Simulation summary

1. bixbyite In₂O₃ (Ia-3, cubic), pair made of a Ti atom occupying an In lattice site and the O self-interstitial, charge 0, spin 1/2, on the In site with 6 O at a mean 2.19 Å, about C1 symmetry, nucleus: In with 6 O at 2.13 to 2.25 Å, 3.03 Å from the atom with the most spin: HSE06 (remark: this charge is never the stable one) ¹¹⁵In nuclear quadrupole coupling constant 139 MHz, asymmetry of the EFG tensor 0.37, spin density integrated over the atom's Voronoi cell -0.003 electrons, s-orbital spin population in the atom's PAW sphere -0.002 electrons, atomic p spin population ρ_p (PAW sphere) -0.002 electrons